Calculated properties

Q: What does r2SCAN give for GaCu8Mg3 in #160?
A: The wavelength of the reflectance dip is 670 nm and the reflectance at the dip minimum is 68 %.

Q: What does r2SCAN+rVV10 give for AuLiBr4 in #14?
A: The V_zz at the Li nucleus is 0.039 ×10²¹ V/m², the lithium electric field gradient (EFG) asymmetry parameter is 0.96, the Li quadrupolar coupling constant C_Q (absolute value) is 0.038 MHz and the highest Li NQR frequency is 0.022 MHz.

Task: estimate the r2SCAN result for La3Si2 in #127 (remark: metallic, and in good metals electrons carry most of the heat).
Answer: bulk modulus divided by modulus of rigidity 1.82, longitudinal elastic wave velocity (v_l) 4.27 km/s, transverse acoustic velocity 2.40 km/s, average sound velocity 2.67 km/s, Debye temperature θ_D 261 K and minimum lattice thermal conductivity 0.54 W/(m K)

Task: estimate the r2SCAN result for In3FeY2 in #194.
Answer: E_form -0.35 eV atom⁻¹